DFT results

| Compound | System | Functional | Remark | Result |
|---|---|---|---|---|
| hydroxylated α-Al2O3(0001) with a bridging OH density of 15.3 nm⁻² | band of the Si-O stretch of O bonded to two Al and Si (mixed with the bend of OH bonded to two Al; skeletal bend at Si bonded to three C and O; one mode per cell) at the reacting site before the step O-SiMe3* + TiCl4 → O-TiCl3* + SiMe3Cl (earlier: SiMe3(NMe2) binds at O-H and loses NMe2 as HNMe2), in-plane cell area of 1.4 nm² | r2SCAN+rVV10 | - | mean bond distance of the stretching bonds 1.650 Å; Cartesian interatomic force constant along the bond 22.7 eV/Å²; fraction of the band's vibrational character from the assigned motion 34 % |
| adsorbate-free Ru(0001) | band of the antisymmetric C-H stretch of CH3 bonded to C (6 modes per cell) at the reacting site after the step SiH3(NiPr2) → SiH3* + NiPr2*, in-plane cell area of 1.0 nm² | r2SCAN+rVV10 | the product may have lower forms | mean bond distance of the stretching bonds 1.092 Å; Cartesian interatomic force constant along the bond 30.0 eV/Å² |
| OH-terminated α-cristobalite SiO2(101) with 4.9 single Si-OH groups per nm² | band of the symmetric C-H stretch of CH3 bonded to Si (3 modes per cell) at the reacting site before the step O-SiMe3* + AlCl3 → O-AlCl2* + SiMe3Cl (earlier: SiMe3(NMe2) binds at O-H and loses NMe2 as HNMe2), in-plane cell area of 1.6 nm² | rev-vdW-DF2 | - | mean bond distance of the stretching bonds 1.103 Å |
| amorphous InGaZnO4 with a surface OH density of 6.9 nm⁻² | band of the Ga-O stretch of O bonded to Ga and Si (mixed with the antisymmetric Si-Cl stretch of Cl bonded to Si; Si-Cl stretch of Cl bonded to Si; one mode per cell) at the reacting site after the step O-H* + Si2Cl6 → O-Si(SiCl3)Cl2* + HCl (SiCl3 = trichlorosilyl), in-plane cell area of 1.2 nm² | PBEsol | one small patch, and a learned potential made the glass; the product may have lower forms | mean bond distance of the stretching bonds 1.809 Å |
| Si(100)-(2×1), with one H on each dimer atom | band of the symmetric C-H stretch of CH3 bonded to C (6 modes per cell) at the reacting site after the step Si-H* + Hf(NEt2)4 → Si-Hf(NEt2)3* + HNEt2, 1.2 nm² cell | rev-vdW-DF2 | the product may have lower forms | mean bond distance of the stretching bonds 1.103 Å |
| adsorbate-free Rh(111) | band of the symmetric Ti-Cl stretch of Cl bonded to Rh and Ti (one mode per cell) at the reacting site before the step TiCl3* → TiCl2* + Cl* (earlier: TiCl4 dissociates at its bond to Cl), in-plane cell area of 1.0 nm² | rev-vdW-DF2 | - | mean bond distance of the stretching bonds 2.312 Å |
| adsorbate-free Mo(110) | band of the symmetric Mo-C stretch of CH2 bonded to three Mo (mixed with the rock of CH2 bonded to three Mo; 2 modes per cell) at the reacting site after the step Me* → CH2* + H* (earlier: Me is adsorbed alone), in-plane cell area of 1.1 nm² | r2SCAN+rVV10 | the product may have lower forms | mean bond distance of the stretching bonds 2.215 Å; Cartesian interatomic force constant along the bond 5.3 eV/Å²; fraction of the band's vibrational character from the assigned motion 48 % |
| bare Pt(111) | band of the symmetric Pt-O stretch of O bonded to three Pt (mixed with the Pt-O stretch of O bonded to Pt and Ru; one mode per cell) at the reacting site after the step RuO4 → RuO3* + O*, 1.1 nm² cell | r2SCAN+rVV10 | the product may have lower forms | mean bond distance of the stretching bonds 2.029 Å; Cartesian interatomic force constant along the bond 8.4 eV/Å²; fraction of the band's vibrational character from the assigned motion 66 % |
| aminated monoclinic HfO2(001) with surface densities of 3.8 bridging NH2/nm² and 3.8 bridging OH/nm² | band of the N-H stretch of weakly hydrogen-bonded NH bonded to two Hf and Si (one mode per cell) at the reacting site after the step N-H* + SiMe3(NMe2) → N-SiMe3* + HNMe2, in-plane cell area of 1.1 nm² | rev-vdW-DF2 | the product may have lower forms | mean bond distance of the stretching bonds 1.033 Å |
| amorphous Si3N4 at surface coverages of 4.3 nm⁻² for NH2 and 4.3 nm⁻² for NH | band of the antisymmetric N-H stretch of hydrogen-bonded NH2 bonded to Si (one mode per cell) at the reacting site after the step N-H* + HfCl4 → N-HfCl3* + HCl, in-plane cell area of 1.2 nm² | r2SCAN+rVV10 | one small patch, and a learned potential made the glass; the product may have lower forms | mean bond distance of the stretching bonds 1.007 Å; Cartesian interatomic force constant along the bond 42.7 eV/Å²; d_HB(H···N) 2.19 Å |
| adsorbate-free Ir(111) | band of the C-H stretch of CH3 bonded to N (the higher in wavenumber of 2 such; 2 modes per cell) at the reacting site after the step SiMe3* → SiMe2* + Me* (earlier: SiMe3(NMe2) dissociates at its bond to NMe2), in-plane cell area of 1.0 nm² | PBEsol | the product may have lower forms | mean bond distance of the stretching bonds 1.107 Å |
| hydroxylated MgO(111) surface (13.1 bridging OH/nm²) | band of the O-H stretch of weakly hydrogen-bonded OH bonded to three Mg (2 modes per cell) at the reacting site after the step O-H* + Hf(NMe2)4 → O-Hf(NMe2)3* + HNMe2, in-plane cell area of 0.9 nm² | rev-vdW-DF2 | the product may have lower forms | mean bond distance of the stretching bonds 0.965 Å |
| Si0.5Ge0.5(100)-(2×1):H (one H bonded to each dimer atom) | band of the Hf-Si stretch of Si bonded to three Ge and Hf (mixed with the motion of the slab's own bonds; one mode per cell) at the reacting site after the step Si-H* + HfCl4 → Si-HfCl3* + HCl, in-plane cell area of 1.2 nm² | rev-vdW-DF2 | one random arrangement of the alloy; the product may have lower forms | mean bond distance of the stretching bonds 2.642 Å |
| unpassivated Ge(100) reconstructed into asymmetric dimers with p(2×2) periodicity | band of the C-C stretch of CH3 bonded to C (mixed with the N-C stretch of CH2 bonded to C and N; the 3rd highest in wavenumber of 3 such; one mode per cell) at the reacting site after the step Hf(NEtMe)4 → Hf(NEtMe)3* + NEtMe*, in-plane cell area of 1.3 nm² | rev-vdW-DF2 | the product may have lower forms | mean bond distance of the stretching bonds 1.533 Å |
| AlN(10-10), with one NH2 on each top Al and one H on each top N | band of the Al-N stretch of NH2 bonded to Al and Hf (one mode per cell) at the reacting site before the step N-H* + N-Hf(NH2)3* → (N)2Hf(NH2)2* + NH3 (earlier: HfCl4 binds at N-H and loses Cl as HCl, then NH3 replaces the grafted group's Cl with NH2, releasing HCl (three times)), 0.9 nm² cell | PBEsol | another conformer than in r2SCAN+rVV10 | mean bond distance of the stretching bonds 1.882 Å |
| adsorbate-free Al(111) | band of the antisymmetric N-C stretch of CH3 bonded to N (mixed with the rock of CH3 bonded to N; the lower in wavenumber of 2 such; one mode per cell) at the reacting site after the step SiMe3* → SiMe2* + Me* (earlier: SiMe3(NMe2) dissociates at its bond to NMe2), in-plane cell area of 1.1 nm² | PBEsol | the product may have lower forms | mean bond distance of the stretching bonds 1.470 Å |